HSE06@PBE gives a (010)-oriented surface of SnSi3 (space group Fmm2) (9.6 Å thick hydrogen-passivated film) a calculated band gap of 1.26 eV.
PET-OMAD-S (machine-learned potential) gives In4Ga4Sb3AsBi4 (space group R3m) a single-crystal elastic constant C44 of 16.24 GPa, a max. Γ phonon freq. (computed cell) of 200.7 cm-1 and an energy relative to the composition-weighted average of InGaSbBi and InGaAsBi in their R3m forms of 12.54 meV/atom.
PBEsol gives a (11-20)-oriented surface of ZnSiN2 (zinc silicon nitride) (space group R-3m) (film 4.2 angstroms in thickness) a workfunction of 4.51 eV.
PBEsol gives Nb4As3P (space group C2) a formation energy per atom of -0.83 eV per atom.
HSE06 predicts that a (001) surface slab of Sc2InN3 (thickness ≈ 10 Å, indexed as {110} in the underlying cubic cell) has a valence band maximum below the vacuum level of 4.19 eV.
PBE+D3(BJ) gives a 2D sheet of SO6I2 (space group C2/c) (2-layer stack) a valence band maximum below the vacuum level of 7.28 eV.
PBEsol gives TiHfCN (space group R3m) a cell length a of 3.125 Å and a c-axis length of 15.24 Å.
RPBE predicts that RhCo2 (space group P-3m1) has a N(E) within ~0.2 eV of EF of 1.217 states/eV per atom, an average electron speed at the Fermi level of 3.206 10⁵ m/s, a spin polarization near EF of -52.88 % and a maximum spin magnetic moment on a single atom of 1.841 Bohr magnetons.
PBE predicts that neutral Va_O (next to 1 Hf and 2 Sn) in HfSnO4 (space group Cmmm) (+1.6% biaxial strain in the (100) plane ({110} in the parent tetragonal cell), 24-atom supercell) has an avg. 1NN radial relaxation around the defect (+ outward, − inward) of -0.012 Å and a greatest distance moved by any host atom of 0.164 Å.
PBEsol predicts that the (111) surface of Ru (space group Fm-3m) (6.5 Å film) has a workfunction of 5.20 eV. As measured, Ru (hcp, P63/mmc) has a work function of 4.71 eV (298 K).
PBEsol gives Ba2PbAs2 (space group Cmc21) a calculated direct band gap of 0.528 eV.
PBEsol predicts that a (110)-oriented surface of SnPbS2 (space group P4/mmm) (film 14.6 angstroms in thickness) has a surface formation energy of 0.28 J/m2.
PBE gives Fe2PtNi (space group Pmmm) a net magnetic moment μ of 1.64 Bohr magnetons per atom.
SevenNet-0 (machine-learned potential) gives In2PSb (space group R3m) a single-crystal elastic constant C44 of 9.77 GPa, a ν (Hill average) of 0.360, an estimated Vickers hardness (empirical correlation) of 1.784 GPa, an aggregate compressional wave velocity VP of 3.270 km/s, an isotropic aggregate VS of 1.528 km/s and a θD from the mean sound velocity of 162.4 K.
PBE predicts that neutral As_Ga (site 3 of 5) in In2Ga5As7 (space group P1) (28-atom cell, chemical potentials of the pure elements) has a ΔEf of 1.74 eV.
PET-MAD-S 1.6 (machine-learned potential) predicts that the (010) surface of YHfCoNi (space group Pmc21) (15.4 Å film) has a surface formation energy of 1.59 J/m2.
PBE predicts that a (001) film of Au (about 10 Å thick, with Fe for the outermost Au) has a net magnetic moment μ of 1.26 Bohr magnetons per atom.
PBE predicts that a (100)-oriented surface of PbSi4Ge5 (space group I-4m2) (film 6.1 angstroms in thickness) (remark: doubtful: the cells may differ in a second way, such as a distortion that only some of them made, so their differences needn't come from the stated change) has a N(E) within ~0.2 eV of EF of 0.278 states/eV per atom.
PBE predicts that CePtSi2 (space group Cmcm) has a calculated band gap of 0.00 eV. When CePtSi2 (Cmcm) is measured, the band gap is 0 eV (a metal, no gap).
PBEsol predicts that neutral Va_In in Sc2InAl2N5 (space group R-3m) (40-atom cell, chemical potentials of the pure elements) has a ΔEf of 4.19 eV.
PBE+D3(BJ) gives W2Mo2S5Se3 (space group Cm) a formation energy per atom of -0.84 eV per atom.
HSE06@PBE gives a 2D sheet of In3GaTe4 (space group Pm) (3-layer stack) a calculated band gap of 1.19 eV.
r²SCAN+D3(BJ)-ATM gives SnGe4Si (space group P3m1) a formation energy per atom of 0.06 eV per atom.
rSCAN gives a (110)-oriented surface of CsCl-type cesium iodide (space group Pm-3m) (film 15.9 angstroms in thickness) (remark: doubtful: it includes the strain energy of another functional's geometry) a surface formation energy of 0.13 J/m2.
LDA predicts that a neutral Zr vacancy (next to 6 N) in Hf3Zr2CN4 (space group Cm) (30-atom cell) has a N(E) within ~0.4 eV of EF of 0.219 states/eV per atom.
LDA predicts that neutral Va_Zr in HfZrC2 (space group R-3m) (simulation box of 28 atoms) has a N(E) within ~0.4 eV of EF of 0.299 states/eV per atom.
r²SCAN+rVV10 gives Al4P2AsSb (space group R3m) a formation energy per atom of -0.52 eV per atom.
LDA predicts that a 2D sheet of WSSe (space group R3m) (4-layer stack) has a cleavage energy Ecl of 0.27 J/m2.
LDA predicts that the (100) surface of Ti8CN3 (space group Cmmm) (3.5 Å film) has a calculated band gap of 0.00 eV.
PBEsol gives neutral Ti_Si (site 2 of 2) in TiSiC2 (space group P3m1) (-1.5% biaxial strain in the (0001) plane of the ordered structure, 32-atom supercell, referenced to the pure elements) a ΔEf of 0.65 eV.
PBEsol predicts that a (010)-oriented surface of HfTiSi4 (space group Amm2) (film 3.6 angstroms in thickness) has a workfunction of 4.46 eV.
SevenNet-l3i5 (machine-learned potential) gives N_O in RhO2 (rhodium dioxide) (space group P42/mnm) (sublattice concentration 1/16) a ΔE_sub of 3.20 eV.